DFT results

When YAl3O6 (yttrium aluminum oxide) (R3) (+2.4% uniaxial deformation along [0001], cell otherwise fixed) is calculated with r2SCAN, the calculated lowest direct bandgap is 5.966 eV.